DFT results

r²SCAN predicts that Cd3NaO4 (Cmmm) has a net magnetic moment μ of 0.12 μB/atom. r²SCAN gives CdOs2ZrSc2 (P4/mmm) a net magnetic moment μ of 0.00 μB/atom. r²SCAN predicts that Ga3PdEr2 (Cm) (remark: 4f moments left out) has a net magnetic moment μ of 0.00 μB/atom. r²SCAN predicts that CaLiSb (Pnma) has a net magnetic moment μ of 0.00 μB/atom. r²SCAN gives Ga4RaO7 (Pnma) a net magnetic moment μ of 0.00 μB/atom. r²SCAN predicts that GaRhTh (P-62m) has a net magnetic moment μ of 0.00 μB/atom. r²SCAN+rVV10 predicts that InPrRa2Se5 (Cmc21) (remark: 4f moments left out) has a net magnetic moment μ of 0.00 μB/atom. r²SCAN+rVV10 predicts that Mn3Fe (Pmmm) has a net magnetic moment μ of 1.38 μB/atom. r²SCAN predicts that W2Ti3O12 (Pbcn) has a net magnetic moment μ of 0.00 μB/atom. r²SCAN gives RhTmGe (Pnma) (remark: 4f moments left out) a net magnetic moment μ of 0.00 μB/atom. r²SCAN gives Pd3IrHf2 (P4mm) a net magnetic moment μ of 0.00 μB/atom. HSE predicts that AgYBaTe3 (Cmcm) has a net magnetic moment μ of 0.00 μB/atom. r²SCAN predicts that Sr3Bi2V3O14 (P-1) has a net magnetic moment μ of 0.00 μB/atom. r²SCAN predicts that Mn20W3C6 (R-3m) (remark: the magnetic order is undecided) has a net magnetic moment μ of 0.00 μB/atom. r²SCAN predicts that MgGd3O (Pm-3m) has a net magnetic moment μ of 0.00 μB/atom. r²SCAN predicts that MgAg2GeTe4 (I-42m) has a net magnetic moment μ of 0.00 μB/atom. GGA-PBEsol predicts that SnHgBa (P63/mmc) has a net magnetic moment μ of 0.00 μB/atom. r²SCAN+rVV10 predicts that HfTaC2 (R-3m) has a net magnetic moment μ of 0.00 μB/atom. r²SCAN+rVV10 predicts that Sc3Si2 (P4/mbm) (remark: the magnetic order is undecided) has a net magnetic moment μ of 0.12 μB/atom. r²SCAN gives rock-salt DySe (remark: 4f moments left out) a net magnetic moment μ of 0.00 μB/atom. r²SCAN gives Ru2BiO7 (I212121) a net magnetic moment μ of 0.00 μB/atom. GGA-PBEsol gives zinc-blende BiIn a net magnetic moment μ of 0.00 μB/atom. r²SCAN predicts that Ga3Fe6Mn (P21/m) has a net magnetic moment μ of 1.86 μB/atom. r²SCANh gives Mn3NaCl8 (C2/m) (remark: the magnetic order is undecided) a net magnetic moment μ of 0.00 μB/atom.